Formula & Space group & System & Theory & Computed smallest direct gap [eV] \\
\hline
zinc-blende SiGe(110) & - & H-passivated thin film, t = 7.9 Å & DFT (LDA) & 1.145 \\
antifluorite Na2S & Fm-3m & (111) surface, 3.8 Å film & PBE+D3 & 2.711 \\